NaTmS2 in R-3m, No. 166, calculated at 600 K by r2SCAN → phonon frequency at which cumulative κ_lat reaches 50% of the total 67 cm⁻¹, phonon frequency at which cumulative κ_lat reaches 90% of the total 128 cm⁻¹
LiDyP4O12 in C2/c, at 300 K by r2SCAN → phonon frequency at which cumulative κ_lat reaches 50% of the total 53 cm⁻¹, phonon frequency at which cumulative κ_lat reaches 90% of the total 183 cm⁻¹
Au3NbTe4 in P-43m, No. 215, calculated at 300 K by r²SCAN+rVV10 → phonon frequency at which cumulative κ_lat reaches 50% of the total 18 cm⁻¹, phonon frequency at which cumulative κ_lat reaches 90% of the total 30 cm⁻¹
RbFe2S3 in Cmcm, at 600 K by r2SCAN → phonon frequency at which cumulative κ_lat reaches 50% of the total 75 cm⁻¹, phonon frequency at which cumulative κ_lat reaches 90% of the total 193 cm⁻¹
Mn3OF5 in C2/m, No. 12, calculated at 300 K by r²SCAN+U → phonon frequency at which cumulative κ_lat reaches 50% of the total 69 cm⁻¹, phonon frequency at which cumulative κ_lat reaches 90% of the total 188 cm⁻¹
BiCoSeO6 in P-31c, No. 163, calculated at 300 K by r²SCAN+U → phonon frequency at which cumulative κ_lat reaches 50% of the total 86 cm⁻¹, phonon frequency at which cumulative κ_lat reaches 90% of the total 349 cm⁻¹
spinel Sn3N4 in Fd-3m, No. 227, calculated at 600 K by r2SCAN → phonon frequency at which cumulative κ_lat reaches 50% of the total 68 cm⁻¹, phonon frequency at which cumulative κ_lat reaches 90% of the total 177 cm⁻¹
Na2Pt(OH)6 in P-3, No. 147, calculated at 300 K by r²SCAN+rVV10 → phonon frequency at which cumulative κ_lat reaches 50% of the total 49 cm⁻¹, phonon frequency at which cumulative κ_lat reaches 90% of the total 161 cm⁻¹